Calculated properties

compound	case	theory	remark	C_Q(¹⁷O) [MHz]
amorphous InGaZnO4 of low density (5.24 g/cm³)	O atom (bonded to 1 In, 1 Ga and 2 Zn; 2.88 Å from the defect) at an O vacancy (charge +2; the missing O was bonded to 1 In, 1 Ga and 1 Zn; nearest metals In at 2.5 Å, Zn at 2.7 Å, Ga at 2.8 Å, Zn at 3.0 Å and In at 3.1 Å)	HSE06 on r2SCAN geometries	such values missed their lab check; a learned potential made the glass	-3.88